Simulation summary

C38H22 [P2_1/c], at 0.5 GPa by rVV10 (remark: doubtful: two programs disagree under rVV10) => hole mass (harmonic mean over directions) 2.755 m_e
ZrPt6Cu [P4/mmm] by r2SCAN => volume 15.4 Å³ per atom
Cr3As2O8 [P-1] by PBEsol (remark: not the ground state) => volume 12.7 Å³ per atom
SrCu2O3 [Cmmm], +3.6% shear strain between [001] and [010] by r2SCAN => density of states within about 0.2 eV of the Fermi level 0.309 states/eV per atom, energy relative to the unstrained cell 1.079 meV/atom, shear stress 0.688 GPa